Computed values

Compound & Symmetry & Case & Theory & Result \\
\hline
RbClF$_{2}$ & R$\bar{3}$m, rhombohedral & - & GGA-PBEsol & elastic stiffness constant C$_{11}$ 21.76 GPa; elastic stiffness constant C$_{12}$ 12.31 GPa; elastic stiffness constant C$_{13}$ 12.26 GPa; elastic stiffness constant C$_{33}$ 19.77 GPa; elastic stiffness constant C$_{44}$ -1.14 GPa \\
InP & P4$_{2}$/mnm, tetragonal & - & GFN1-xTB (tight binding) & relative energy vs. the sphalerite-type polymorph 86.32 meV per atom \\
Na$_{2}$LiTaS$_{4}$ & P$\bar{4}$2m, tetragonal & +2% uniaxial strain along [100] & GGA-PBEsol & theoretical direct band gap 3.263 eV \\
WMoGe$_{2}$Si$_{2}$ & Amm2, orthorhombic & - & r2SCAN meta-GGA & ρ(300 K) 20 μΩ-cm \\
MnCrAlB$_{2}$ & C2/m, monoclinic & - & HSE06 hybrid DFT & Voigt–Reuss–Hill shear modulus 205.4 GPa; VRH-averaged elastic modulus E 488.7 GPa; highest zone-center phonon frequency of the computed cell 920.5 1/cm; energy of mixing ΔE$_{mix}$ (reference states: Mn$_{2}$AlB$_{2}$ and Cr$_{2}$AlB$_{2}$, both in space group Cmmm) -29.88 meV per atom; Poisson's ratio ν$_{H}$ in the Hill approximation 0.190; polycrystalline longitudinal elastic wave velocity v$_{l}$ 9.628 km s⁻¹ \\
Ni$_{5}$Au & P4/mmm, tetragonal & - & DFT-LDA & mean atomic volume 11 A^3/atom \\
Al$_{2}$B$_{3}$N$_{5}$ & R3m, rhombohedral & - & PET-MAD-S 1.6 (machine-learned potential) & direction-averaged lattice contribution to the thermal conductivity at 300 K 87.55 W/(m·K); lattice thermal conductivity perpendicular to the c axis at 300 K 105.6 W/(m·K); lattice thermal conductivity parallel to c (300 K) 51.52 W/(m·K); average lattice thermal conductivity of the isotopically pure crystal at 300 K 90.99 W/(m·K) \\
CsHS & P21/m & +0.5% biaxial strain in the (010) plane & DD-RSH-CAM & theoretical direct band gap 6.015 eV \\
YCuOS & R-3m & - & HSE06 hybrid DFT & mean atomic volume 15 A^3/atom \\
Mg3CdO4 & Cmmm & at 15 GPa & DFT-LDA & theoretical direct band gap 3.013 eV \\
Cu$_{2}$SiS$_{2}$Se & Imm2, orthorhombic & - & PET-OMAD-S (machine-learned potential) & enthalpy of formation -0.4 eV per atom \\
In$_{2}$AlN$_{3}$ & P$\bar{3}$m1, trigonal & -0.8% biaxial strain in the (0001) plane & PBEsol on HSE06 bands + SOC & directionally averaged electron mobility at 300 K 1361 cm²/Vs; 300 K electron mobility averaged within the strain plane 1308 cm²/Vs; μ$_{n}$ (300 K, normal to strain plane) 1467 cm²/Vs; one-third of the trace of the hole mobility tensor at 300 K 49.63 cm²/Vs; mean in-plane hole mobility at 300 K (plane of strain) 40.24 cm²/Vs; 300 K hole mobility in the direction normal to the strained plane 68.39 cm²/Vs \\